Calculated properties

compound, symmetry, system, method, specific surface energy [J/m²]
(0 1 0)-oriented ordered Hf0.5Ti0.5O2 surface, No. 18, 10.1 Å film, PBEsol, 1.3